DFT results

TiRhCu [I4mm] was studied in DFT-r2SCAN, where its density equals 8.627 g cm⁻³, its mean nearest-neighbour distance equals 2.603 Å, its a-axis lattice constant equals 3.158 Å, its c lattice constant equals 8.271 Å and its avg. NN distance at the Rh site (10 neighbors) equals 2.650 Å.
Within r2SCAN+rVV10, W₃Cu [Immm] is found to have an electronic density of states near the Fermi level (within about 0.2 eV) of 0.652 states/eV per atom and a Fermi velocity averaged over the Fermi surface of 4.054 10⁵ m/s.
Ag₂Cu [I4/mmm] was studied in DFT-r2SCAN, where its bulk resistivity at room temperature equals 2.5 uOhm cm.
Ba2Ga4SeS3Te4 [Pm] was studied in DFT-r2SCAN, where its ε(0) equals 10.8.
Within PBEsol on HSE06 bands with spin–orbit coupling, LiTaRuSi [F4̄3m] is found to have a directionally averaged electron mobility at 300 K of 448.4 cm²/(V s) and an isotropically averaged hole mobility (T = 300 K) of 159.1 cm²/(V s).
Hg₃S₂Te [I4̄m2] was studied in Stillinger-Weber (force field), where its Hill shear modulus equals 17.86 GPa, its modulus of elasticity (Hill average) equals 48.44 GPa, its elastic tensor component C11 equals 75.04 GPa, its elastic tensor component C12 equals 40.66 GPa, its elastic tensor component C13 equals 49.17 GPa and its elastic tensor component C33 equals 77.48 GPa.
Within r2SCANh, SnGeO4 [I-4m2] (-2.4% biaxial strain in the (001) plane, other dimensions held) is found to have a calculated band gap of 3.36 eV.
Within DFT (LDA), GaAl3N2Sb2 [Cmm2] (remark: without LO-TO splitting) is found to have a top zone-centre optical mode of 750 cm⁻¹.
Sc6In2O [Fm-3m] was studied in DFT-HSE06 (remark: doubtful: it includes the strain energy of another functional's geometry), where its E_f equals -0.98 eV atom⁻¹.
WRuAl [P3112] was studied in AM05+SOC, where its electronic density of states near the Fermi level (within about 0.2 eV) equals 0.659 states/eV per atom.
Re₃S₃Se₂Te [P3m1] was studied in HSE06+D3(BJ), where its calculated band gap equals 0.00 eV.
Ag₂SbAlSe₄ [I4̄] was studied in PET-OMat-S (machine-learned potential), where its lowest q = 0 optical phonon frequency ν_opt (minus sign if imaginary) equals 18.00 cm⁻¹.
Within DFT-PBEsol, Li₂HgSe₂ [I4/mmm] (remark: doubtful) is found to have an average high-frequency dielectric constant of 6.318 and a directionally averaged long-wavelength refractive index of 2.514.
ordered Sn₀.₃Si₀.₇ [I4̄m2] (at 1 GPa) was studied in MS0, where its average volume per atom equals 23.6 Å3/atom.
BaLaSn₂Ge₂ [P3̄m1] was studied in SCAN+rVV10 (remark: doubtful: it includes the strain energy of another functional's geometry), where its E_f equals -0.67 eV atom⁻¹.
Pd₅ZnSe [P4/mmm] was studied in DFT-PBEsol, where its electronic density of states near the Fermi level (within about 0.2 eV) equals 0.252 states/eV per atom.
MnRe2FeB4 [Pm] was studied in DFT-r2SCAN, where its electronic density of states near the Fermi level (within about 0.4 eV) equals 0.492 states/eV per atom, its spin polarisation of the electronic states near the Fermi level equals -10.71 %, its highest phonon frequency at q = 0 for the cell used in the calculation equals 738.4 cm⁻¹, its maximum site-projected spin moment equals 2.609 Bohr magnetons and its ΔE_mix vs. Pm Mn₃FeB₄ and Pm Re₃FeB₄ equals -13.23 meV atom⁻¹.
Within rev-vdW-DF2, Al₃B₂As₅ [Imm2] (+3% biaxial strain in the (100) plane) is found to have a calculated E_g (direct) of 0.711 eV.
Ge₂TeSe₄S₂ [C2] (-2% uniaxial strain along [010]) was studied in r2SCAN+rVV10 (remark: without LO-TO splitting), where its top zone-centre optical mode equals 324 cm⁻¹.
Within AM05, LaGa₂ [I4₁/amd] is found to have an electronic density of states near the Fermi level (within about 0.2 eV) of 0.725 states/eV per atom.
Within rev-vdW-DF2, ZrTiS₄Br₄ [C2] is found to have a lowest q = 0 optical phonon frequency ν_opt (minus sign if imaginary) of 68.97 cm⁻¹.
Ag₄InGa₃Sb₄ [Pm] was studied in DFT-HSE06, where its average volume per atom equals 22.2 Å3/atom.
Within MS2, SrRuCuSi₂ [I4̄m2] is found to have an electronic density of states near the Fermi level (within about 0.2 eV) of 0.576 states/eV per atom.
TaNb3Pd8 [C2/m] was studied in PET-MAD-S 1.6 (machine-learned potential), where its isotropic aggregate V_S equals 2.435 km/s and its θ_D^el equals 325.8 K.
Experiment gives AlSb (zincblende, F-43m) a density of 4.22 g/cm³. wurtzite AlSb [P63mc] was studied in DFT-r2SCAN, where its density equals 4.191 g cm⁻³, its mean nearest-neighbour distance equals 2.672 Å, its a-axis lattice constant equals 4.355 Å, its c lattice constant equals 7.177 Å and its avg. NN distance at the Al site (4 neighbors) equals 2.675 Å.
TiRuNiAl [F4̄3m] (on the lattice of TiFeNiAl) was studied in DFT-r2SCAN (remark: without LO-TO splitting), where its top zone-centre optical mode equals 364 cm⁻¹.
LaInF₆ [Fm3̄m] was studied in DFT-HSE06, where its bulk modulus B equals 75 GPa.
Within PET-OMat-S+D3(BJ) (machine-learned potential), solid hydrogen peroxide (HO) (+1.6% biaxial strain in the (110) plane) is found to have a lowest q = 0 optical phonon frequency ν_opt (minus sign if imaginary) of 85.10 cm⁻¹.
ordered PbSi₀.₂₅Ge₀.₇₅ [P3m1] (on the lattice of Sn4SiGe3) was studied in optB88-vdW, where its electronic density of states near the Fermi level (within about 0.2 eV) equals 0.152 states/eV per atom.
CaYPd₄Al₂ [P6̄m2] was studied in DFT-r2SCAN, where its E_f equals -0.89 eV atom⁻¹.
Within evGW0@r2SCAN, Cd₂OS [Cm] is found to have a calculated band gap of 1.09 eV.
zinc chloride [I4̄2d] was studied in DFT-HSE06, where its calculated E_g (direct) equals 5.465 eV.